DD-PBE0 predicts that CsCa2BiO5 in Immm has a calculated band gap of 3.63 eV.
r2SCAN+D3(BJ) predicts that C12Cl8N4S2 in C2/m (pressure: 1 GPa) has an atomic volume of 15.7 Å³/atom.
AM05 gives Ga3RhCa4 in Pmm2 an average DOS within approximately ±0.2 eV of the Fermi level of 0.596 states/eV per atom.
optB86b-vdW gives BiPd5 in Cmme (uniaxial [100] strain of +2.25%) an average DOS within approximately ±0.4 eV of the Fermi level of 0.800 states/eV per atom.
HSE06+D3(BJ) predicts that C27H22N2O in P-1 has a calculated minimum direct band gap of 2.703 eV and a directionally averaged hole effective mass (harmonic mean) of 2.406 m₀.
PET-MAD-S 1.6 (machine-learned potential) predicts that HfTiZr2Ta4Ge4 in P4mm (-2% uniaxial strain along [100]) has an atomic volume of 18.2 Å³/atom.
GGA-PBEsol predicts that Ag3O2 in R-3m has a lowest ω_opt(Γ) (< 0 if imaginary) of 98.05 cm⁻¹.
PBE0 gives MnCu2SiSSe3 in Cm (lattice fixed to that of Cu2CdSiSSe3) a magnetic moment of 0.62 Bohr magnetons per atom.
HSE predicts that MoWY2Si2C in Cm (uniaxial ε_[001] = +2%, ε⊥ = 0) has an average DOS within approximately ±0.2 eV of the Fermi level of 0.154 states/eV per atom.
vdW-DF2 predicts that In4HgAs4Se in R3m (+2.25% shear deformation between [0001] and [1-100]) has a total energy per atom referenced to zero strain of 0.775 meV per atom and a shear stress σs of 0.338 GPa.
r2SCAN+SOC predicts that CoFeTaTi in F-43m has a calculated band gap of 0.00 eV.
HSE gives K2CaSe2 in P-3m1 a calculated band gap of 2.97 eV.
LDA gives Fe6InSb in P4/mmm (+2.4% biaxial strain in the (001) plane) a total energy per atom referenced to zero strain of 5.628 meV per atom and a ⟨σ∥⟩ (tension positive) of 2.581 GPa.
r²SCAN gives In2Al3As3Bi2 in Imm2 an atomic volume of 28.5 Å³/atom.
r²SCAN predicts that Al3NiRhPt in P4mm (uniaxial [110] strain of -2.4%) has an atomic volume of 13.1 Å³/atom.
r²SCAN gives Co2Al3Ni3 in Pm a mean bond length between the Al site and its 12 nearest neighbours of 2.578 angstrom.